First-principles data

formula, symmetry, theory, theoretical band gap [eV]
orthorhombic ordered TiI₂.₅Br₀.₅, Amm2, HSE06+D3, 1.51